Computed values

Task: estimate the r²SCAN result for the complex formed by a C substitutional on O and an O vacancy in monoclinic gallia (first O site 3-coordinate by Ga, mean 1.91 Å, second O site 4-coordinate by Ga, mean 2.01 Å, spin-only moments 1 μB (charge +1) and 0 μB (charge 0), charge 0 in a higher-lying local minimum) (remark: one charge is never the lowest (negative U); a lower electronic state was found; the host also self-traps holes; such values missed their lab check).
Answer: emission bandwidth at 0 K for hole capture by a center of charge 0 0.56 eV

Q: What does HISS give for Sr on Hf's site in HfZrO4 [Pc] (net spin 1 μB at charge +1 and 0 μB at charge 0) (remark: the same atoms are lower as another defect; such values missed their lab check)?
A: The photoluminescence linewidth at 0 K for recombination of a conduction-band electron with the defect in charge state +1 is 0.61 eV.

Q: What does HISS give for C on O's site in hexagonal La2O3 [P-3m1] (net spin 1 μB at charge +1 and 2 μB at charge 0, in a metastable form at charge +1) (remark: one charge is never the lowest (negative U); a lower electronic state was found; the host also self-traps holes; such values missed their lab check)?
A: The emission bandwidth at 0 K for hole capture by a center of charge 0 is 0.42 eV.

Q: What does HISS give for a Cr substitutional on Al in wurtzite aluminium nitride [P6_3mc] (overall spin moment 2 μB when the defect charge is +1, 3 μB when it is 0) (remark: such values missed their lab check)?
A: The photoluminescence linewidth at 0 K for recombination of a conduction-band electron with the defect in charge state +1 is 0.69 eV and the emission bandwidth at 0 K for hole capture by a center of charge 0 is 0.63 eV.